DFT results

Within EAM (force field), Ag₉Au₃Mg₂Pd₂ in #38 is found to have a shear modulus (VRH average) of 29.41 GPa, a VRH-averaged elastic modulus E of 80.42 GPa, a highest zone-center phonon frequency of the computed cell of 297.7 1/cm, an excess enthalpy over a mechanical mixture of I4/mmm MgPdAu₆ and I4/mmm MgPdAg₆ of 3.552 meV/atom, an isotropic Poisson ratio (VRH) of 0.367 and a longitudinal sound speed in the polycrystalline material of 3.558 km/s.
Within PBEsol, Ge₄N₈SiSn in #216 is found to have a shear modulus (VRH average) of 142.6 GPa, a VRH-averaged elastic modulus E of 354.9 GPa, a c11 of 349.2 GPa and a c12 of 172.9 GPa.
Within EAM (force field), Au₆Mg₂Pd in #12 is found to have a shear modulus (VRH average) of 24.73 GPa, a VRH-averaged elastic modulus E of 69.22 GPa, an isotropic Poisson ratio (VRH) of 0.400, a longitudinal sound speed in the polycrystalline material of 3.236 km/s, a shear sound speed (polycrystalline) of 1.323 km/s and a Debye temperature derived from elastic moduli of 171.9 K.
Within PET-OMAD-S (machine-learned potential), C₃NbTa₂ in #164 is found to have a shear modulus (VRH average) of 148.1 GPa, a VRH-averaged elastic modulus E of 380.7 GPa, a c11 of 484.9 GPa, a c12 of 178.4 GPa, a c13 of 224.5 GPa and a c33 of 431.7 GPa.
Al₄Ga₃InN₆P₂ in #8 was studied in PET-OMAD-S (machine-learned potential), where its shear modulus (VRH average) equals 72.49 GPa, its VRH-averaged elastic modulus E equals 185.9 GPa, its highest zone-center phonon frequency of the computed cell equals 613.3 1/cm, its excess enthalpy over a mechanical mixture of Cmm2 Ga₂Al₂N₃P and Cmm2 In₂Al₂N₃P equals 15.29 meV/atom, its isotropic Poisson ratio (VRH) equals 0.282 and its empirical-model Hv equals 10.95 GPa.
O₅SeSn in #15 was studied in r2SCAN, where its shear modulus (VRH average) equals 28.94 GPa, its VRH-averaged elastic modulus E equals 74.78 GPa, its isotropic Poisson ratio (VRH) equals 0.292, its longitudinal sound speed in the polycrystalline material equals 4.637 km/s, its shear sound speed (polycrystalline) equals 2.513 km/s and its Debye temperature derived from elastic moduli equals 343.4 K.
Ga2Te3Se2 in C2/m was studied in rVV10, where its shear modulus (VRH average) equals 13.63 GPa, its VRH-averaged elastic modulus E equals 33.84 GPa, its highest zone-center phonon frequency of the computed cell equals 255.5 1/cm and its isotropic Poisson ratio (VRH) equals 0.241.
Within HSE06, Ga2In2P3As in Cmm2 is found to have a shear modulus (VRH average) of 42.55 GPa, an isotropic Poisson ratio (VRH) of 0.273, an empirical-model Hv of 6.425 GPa, a longitudinal sound speed in the polycrystalline material of 5.354 km/s, a shear sound speed (polycrystalline) of 2.993 km/s and a Debye temperature derived from elastic moduli of 346.5 K.
Ca₂I₆Mn in #162 was studied in rVV10, where its shear modulus (VRH average) equals 8.55 GPa, its VRH-averaged elastic modulus E equals 22.04 GPa, its c11 equals 36.86 GPa, its c12 equals 11.56 GPa, its c13 equals 9.59 GPa and its c33 equals 24.72 GPa.
PtSc₆Se₅ in #12 was studied in PET-MAD-S 1.6 (machine-learned potential), where its shear modulus (VRH average) equals 38.03 GPa, its VRH-averaged elastic modulus E equals 94.05 GPa, its isotropic Poisson ratio (VRH) equals 0.237, its longitudinal sound speed in the polycrystalline material equals 4.419 km/s, its shear sound speed (polycrystalline) equals 2.596 km/s and its Debye temperature derived from elastic moduli equals 310.1 K.
Within PET-OMat-S (machine-learned potential), BiMg₂P₃Sr₄ in #8 is found to have a shear modulus (VRH average) of 24.12 GPa, a VRH-averaged elastic modulus E of 60.02 GPa, a highest zone-center phonon frequency of the computed cell of 298.8 1/cm, an excess enthalpy over a mechanical mixture of Cmc21 Sr₂MgBi₂ and Cmc21 Sr₂MgP₂ of 19.91 meV/atom, an isotropic Poisson ratio (VRH) of 0.244 and a longitudinal sound speed in the polycrystalline material of 4.245 km/s.
HfIn₄Zr₅ in #123 was studied in PET-OMat-S (machine-learned potential), where its shear modulus (VRH average) equals 42.79 GPa, its VRH-averaged elastic modulus E equals 110.9 GPa, its c11 equals 142.6 GPa, its c12 equals 52.42 GPa, its c13 equals 75.65 GPa and its c33 equals 122.0 GPa.
Within LDA, AlCs₂F₄H in #123 is found to have a shear modulus (VRH average) of 21.19 GPa, a VRH-averaged elastic modulus E of 53.31 GPa, a c11 of 63.51 GPa, a c12 of 9.61 GPa, a c13 of 28.61 GPa and a c33 of 80.07 GPa.
LuO₈ScTa₂ in #3 was studied in PBEsol, where its shear modulus (VRH average) equals 63.48 GPa, its VRH-averaged elastic modulus E equals 168.3 GPa, its highest zone-center phonon frequency of the computed cell equals 812.4 1/cm, its excess enthalpy over a mechanical mixture of P2/c ScTaO₄ and P2/c LuTaO₄ equals 9.891 meV/atom, its isotropic Poisson ratio (VRH) equals 0.326 and its longitudinal sound speed in the polycrystalline material equals 5.479 km/s.
Within PET-MAD-S 1.6 (machine-learned potential), AuCaGaMgZn in #5 is found to have a shear modulus (VRH average) of 18.83 GPa, a VRH-averaged elastic modulus E of 51.34 GPa, an excess enthalpy over a mechanical mixture of I4mm CaAuZn₂Ga and I4mm CaAuMg₂Ga of -5.817 meV/atom, an isotropic Poisson ratio (VRH) of 0.363, a longitudinal sound speed in the polycrystalline material of 3.715 km/s and a shear sound speed (polycrystalline) of 1.720 km/s.
Within MACE-MPA-0 (machine-learned potential), Sn8Bi2AsP3 in Pm (remark: doubtful: it relaxed to a cell whose proportions differ from the given one's by over 8%) is found to have a shear modulus (VRH average) of 15.28 GPa, a VRH-averaged elastic modulus E of 40.99 GPa, a highest zone-center phonon frequency of the computed cell of 225.2 1/cm, an excess enthalpy over a mechanical mixture of R3̄m Sn₄BiP₂ and R3̄m Sn₄BiAs₂ of 2.529 meV/atom, an isotropic Poisson ratio (VRH) of 0.341 and a longitudinal sound speed in the polycrystalline material of 3.033 km/s.